Simulation summary

compound	system	functional	remark	highest Γ-point phonon frequency [cm⁻¹]
CuBr	2D sheet, on the lattice of CuI	LDA	without LO-TO splitting	189